DFT results

Sc<sub>6</sub>CoSb<sub>2</sub> (P-62m) / r2SCAN meta-GGA / bulk modulus 78 GPa
C26H40P2 (P-1) / r2SCAN+rVV10 / bulk modulus 11 GPa
Ba<sub>2</sub>Pd<sub>6</sub>PtSb (C2/m) / r2SCAN meta-GGA / bulk modulus 78 GPa
Cs<sub>2</sub>VO(P<sub>2</sub>O<sub>7</sub>) (Pnma) / r2SCAN+U / bulk modulus 32 GPa
La2GaAl3 (Pmm2) / r2SCAN meta-GGA / bulk modulus 66 GPa
Ba<sub>2</sub>CoTeO<sub>6</sub> (Fm-3m) / r2SCAN+U / bulk modulus 132 GPa
LuCu<sub>2</sub>O<sub>4</sub> (I4<sub>1</sub>/a) / r2SCAN meta-GGA / bulk modulus 183 GPa
PdAu6In2 (C2/m) / r2SCAN meta-GGA / bulk modulus 135 GPa